Calculations on the reaction CH3OH* + O* → CH3O* + OH* on Mo(110) precovered with 6.2 O per nm² (1.12 nm² cell) with rev-vdW-DF2 (remark: this method missed its lab check on clean surfaces' barriers) yield an activation barrier with respect to the separately adsorbed reactants of 0.40 eV, a reverse activation barrier from the separately adsorbed products of 0.91 eV and a ΔΔE_TS (covered − clean, each vs. gas phase) of 0.46 eV.
Calculations on the elementary step Ir(1,3-cyclohexadiene)* + O* → Ir* + cyclo[CH(O)CHCH$_{2}$CH$_{2}$CHCH]* over Ir(100) (chd: 1,3-cyclohexadiene) with rev-vdW-DF2 (remark: this method missed its lab check; the saddle is only one stage's, and another may be higher; DFT didn't follow the whole path) yield an activation barrier with respect to the separately adsorbed reactants of 2.15 eV.
With rev-vdW-DF2, we obtain for RhCl(PF3)2* + Al* → Rh(PF3)2* + AlCl* on Rh(100) (remark: this method missed its lab check; a bond is so stretched that an adsorbate may be little more than its pieces; the barrier may be far too high, as the path may not begin at the reactant's lowest pose) an activation barrier with respect to the separately adsorbed reactants of 0.44 eV.
Calculations on the reaction Ru(acac)2(CO)2* + O* → Ru(acac)(CO)2* + CH3C(O)2CHC(CH3)O* on Ru(0001) precovered with 5.0 O per nm² (1.59 nm² cell, acac: acetylacetonate) with RPBE//rev-vdW-DF2 (remark: a lower path, on which other bonds change too, may exist; only an estimate, as no saddle converged) yield an activation barrier with respect to the separately adsorbed reactants of 1.10 eV.